Computed values

At the RPBE//rev-vdW-DF2 level, the reaction Ru(C2H5)Cp(CO)2* → Ru(C2H5)Cp(CO)* + CO* on Ru(10-15) precovered with 8.9 CO per nm² (1.69 nm² cell) (remark: the reactant is unbound in this method, so this means little) shows a forward barrier Ea,fwd, referenced to the adsorbed reactant of 0.45 eV.
At the RPBE//rev-vdW-DF2 level, H transfer from adsorbed cyclo[CH2CH2CH2CHCH2CH2CHCH] to the Rh(100) surface to form adsorbed cod (cod: 1,5-cyclooctadiene) shows a forward barrier Ea,fwd, referenced to the adsorbed reactant of 0.45 eV.
At the optB88-vdW//rev-vdW-DF2 level, the reaction Ir(cod)(Cp)* → Ir(cyclo[CH2CH2CHCHCH2CHCHCH])(Cp)* + H* on Ir(100) (cod: 1,5-cyclooctadiene) (remark: the same calculation in rev-vdW-DF2 missed its lab check) shows a forward barrier Ea,fwd, referenced to the adsorbed reactant of 0.67 eV and an ETS relative to the gas-phase reactant of -1.04 eV.